formula  method  remark  surface reaction energy ΔE, each adsorbate in its own cell [eV]
surface reaction CH3C(C)CH2_ads → CH3C(C)CH_ads + H_ads on single-crystal Ru(10-11)  r²SCAN+rVV10//rev-vdW-DF2  not checked against measurements  -0.53
reaction MoH(Cp)* → MoH* + (Cp)* on Mo(110)  rev-vdW-DF2  this method puts whole depositions too far uphill  0.19
CH3C(CH)CH2(ads) → CH3C(C)CH2(ads) + H(ads) on Al-terminated RuAl(100)  rev-vdW-DF2  not checked against measurements  0.49
reaction Ta((CH3)3CNH)(NH3)* → Ta((CH3)3CNH)(NH2)* + H* on N-terminated ε-TaN(10-11)  r²SCAN+rVV10//rev-vdW-DF2  this method puts whole depositions too far uphill  -1.48